First-principles data

The reaction O-H* + Hf(NMe2)4 → O-Hf(NMe2)3* + HNMe2 (Hf(NMe2)4 = tetrakis(dimethylamido)hafnium) at a full inhibitor layer of butanoic acid (bound by nPrCOOH + OH* → C4H7O2* + H2O; 3.4 per nm²), less one molecule per cell, on amorphous SiO2 with 4.1 OH per nm² (1.45 nm² cell) was studied in rev-vdW-DF2//r²SCAN+rVV10 (remark: not checked against measurements; from a constrained structure, not a true saddle; one patch of a glass that a learned potential made; the slab has a lower form; the true top may be higher), where its transition-state energy (relative to the separated reactants) equals -0.61 eV and its activation barrier (from the adsorbed state) equals 0.21 eV.
Within r²SCAN, Ag on Si's site in beta-Si3N4 (P63/m) (in its lowest form at each charge) (remark: not checked against measurements) is found to have a transition level above valence band (-2/-3) of 2.70 eV, a pressure coefficient of the transition level's height above the valence band (-2/-3) of 11 meV/GPa and a pressure coefficient of the transition level's depth below the conduction band (-2/-3) of 4 meV/GPa.
Within transition-state theory on r²SCAN+rVV10, Mo(CO)6 adsorbed on a full inhibitor layer of hexafluoroacetylacetone (enol) (bound by Hhfac → C5HO2F6* + ½ H2; 2.6 per nm²) on bare Mo(110) (1.54 nm² cell, gas at 10 Pa) (remark: not checked against measurements; with estimated vibrations) is found to have a log10 of the equilibrium fractional coverage by the intact molecule, ignoring reactions (250 °C) of -8.7.
A C atom (bonded to 2 H, O and C) of intact adsorbed EtOH on clean m-HfO$_2$($\bar{1}$11) (adsorption density 0.76 nm⁻²) was studied in HSE06 ΔSCF on r²SCAN+rVV10 geometries (remark: not checked against measurements), where its core-level C 1s binding-energy shift (relative to C bonded to 2 H, O and C in gaseous EtOH) equals -0.43 eV.
Within r²SCAN+rVV10, rutile TiO$_2$ with 2 Ti replaced by Ga and 1 oxygen vacancy in a supercell of 8 formula units (most energetically favorable configuration examined, (001) film with -2% biaxial misfit strain, symmetry Cm, ideal rutile parent-cell axes a ≤ b) (remark: this method missed its lab check; functionals disagree on whether it's polar; r2SCAN+rVV10 missed a lab check of how strain shifts anatase's soft mode; undoped rutile TiO2 comes out much too soft) is found to have a soft-mode frequency along a of 33 cm-1, a soft-mode frequency along b of 33 cm-1, a soft-mode frequency along c of 136 cm-1, a soft-mode share of the ionic permittivity along a of 0.50, a soft-mode share of the ionic permittivity along b of 0.50 and a soft-mode share of the ionic permittivity along c of 0.21.
Within ωB97M-V//ωB97X-D3(BJ), the gas-phase dissociation TiCp2Me2⁻ → TiCp2Me + CH3⁻ (remark: not checked against measurements) is found to have a dissociation energy at 0 K of 2.46 eV.
Within PBEsol + Boltzmann transport with a constant mean free path, SrAu$_5$ (P6/mmm, No. 191) (geometry optimized at the r²SCAN level) (remark: not checked against measurements) is found to have a transverse orbital magnetoresistance Δρ/ρ (averaged over three axes, with field times mean free path at 100 T nm) of 3.1 %, a transverse orbital magnetoresistance Δρ/ρ (averaged over three axes, with field times mean free path at 1000 T nm) of 62 %, a longitudinal orbital magnetoresistance Δρ/ρ (averaged over three axes, with field times mean free path at 100 T nm) of 1.6 % and a longitudinal orbital magnetoresistance Δρ/ρ (averaged over three axes, with field times mean free path at 1000 T nm) of 27 %.
Within ωB97M-V//ωB97X-D3(BJ), the reactant complex of the gas-phase ligand exchange Si(CH3)3(N(CH3)2) + AlH3 → SiH(CH3)2(N(CH3)2) + AlH2(CH3) (singlet state) (remark: not checked against measurements) is found to have an enthalpy at 298 K relative to the separated reactants of -126.2 kJ/mol.